Calculated properties

According to r²SCAN+rVV10, BaTeSe$_{3}$ (space group Pnma) has a valence-band separation E$_{v1}$ − E$_{v2}$ of 0.00 eV. At the r²SCAN+rVV10 level, C$_{10}$H$_{8}$CaO$_{11}$Zn (space group P2/c) shows a valence-band separation E$_{v1}$ − E$_{v2}$ of 0.01 eV.